Computed values

At the r2SCAN with spin–orbit coupling level, monoclinic RbNa3Cu2P2 (Pm, monoclinic) shows a valence spin splitting of 0.00 meV, a valence spin splitting coefficient α of 0.11 eV Å, a conduction spin splitting of 0.00 meV and a conduction spin splitting coefficient α of 0.14 eV Å.
At the r²SCAN level, orthorhombic MoPdPt (Pmmm, orthorhombic) shows a unscreened plasma energy of free electrons of 5.57 eV, a least unscreened plasma energy over polarisations of 3.93 eV, a sunlight absorbed by an opaque piece of 34 %, a daylight through a 10 nm film of 11 %, a width of hyperbolic range of 0.00 eV and a mean interband ε2 from 800 to 2500 nm of 46.
At the r²SCAN level, tetragonal Cu5SiSb (P4/mmm, tetragonal) shows a reflectance (450 nm) of 53 %, a reflectance (550 nm) of 40 %, a reflectance (633 nm) of 33 % and a reflectance (650 nm) of 33 %.
At the r²SCAN level, monoclinic Cu2In2O5 (P2/c, monoclinic) shows an energy above hull of 25 meV/atom, a cohesive energy of 4.32 eV/atom and a density of 6.76 g/cm³.
At the r²SCAN level, AgCuP2S6 (C2/c) shows a band centre from the valence band top (filled shells, S 3p) of -3.28 eV.
According to r²SCAN, monoclinic Y6CuSe5 (C2/m, monoclinic) has a plasma frequency of 2.33 eV, a rms Fermi velocity of 4.08 ×10⁵ m/s, a resistivity times mean free path of 39.6 ×10⁻¹⁶ Ω m², a lowest plasma frequency of 2.28 eV, a highest plasma frequency of 2.39 eV and a resistivity times mean free path along best axis of 37.7 ×10⁻¹⁶ Ω m².
At the r²SCAN level, tetragonal WRhPt (I4mm, tetragonal) shows an absorption of a small sphere in water (400 to 700 nm) of 10 μm²/μm³ and an absorption of a small sphere in water (700 to 1350 nm) of 2.3 μm²/μm³.
At the r²SCAN level, orthorhombic BaRh5P3 (Cmcm, orthorhombic) shows a nearest neighbours (Rh–P) of 2.24 Å and a nearest neighbours (Ba–P) of 3.28 Å.
At the r²SCAN level, hexagonal ScNi2Sn (P63/mmc, hexagonal) shows a formation energy of -0.5 eV/atom.
At the r2SCAN+rVV10 level, triclinic C18H17FN2O (P-1, triclinic) shows a mean Bader charge (C) of 0.20 e, a mean Bader charge (H) of 0.06 e, a mean Bader charge (O) of -1.16 e, a mean Bader charge (N) of -1.30 e and a mean Bader charge (F) of -0.70 e.
According to r2SCAN+rVV10, monoclinic CsKZnCl4 (P21/m, monoclinic) has an electrons per atom (filled shells, Cl 3p) of 5.7 and a band centre from the valence band top (filled shells, Cl 3p) of -1.18 eV.
According to r²SCAN, cubic TiVMoCo (F-43m, cubic) has a plasma frequency of 3.09 eV, a rms Fermi velocity of 3.53 ×10⁵ m/s and a resistivity times mean free path of 19.5 ×10⁻¹⁶ Ω m².
At the r²SCAN level, orthorhombic magnesium germanium nitride shows an electrons per atom (filled shells, Ge 4s) of 1.0, a band centre from the valence band top (filled shells, Ge 4s) of -10.24 eV, an electrons per atom (filled shells, Ge 4p) of 1.2, a band centre from the valence band top (filled shells, Ge 4p) of -3.80 eV, an electrons per atom (filled shells, N 2p) of 4.6 and a band centre from the valence band top (filled shells, N 2p) of -2.20 eV.
At the r²SCAN level, hexagonal Ti4AuC2S (P-6m2, hexagonal) shows a mean field temperature of 16 K and a Curie Weiss temperature of 16 K.
According to r2SCAN shifted to the HSE06 gap, Sr2GeO4 (Pnma) has a refractive index at long wavelengths of 1.78, an electronic permittivity of 3.15, a refractive index at 589 nm of 1.80, a birefringence at long wavelengths of 0.047, a birefringence at 589 nm of 0.049 and a Abbe number of 49.
At the r2SCAN+U level, BaV(BO3)2 (R-3) shows a formation energy of -2.8 eV/atom.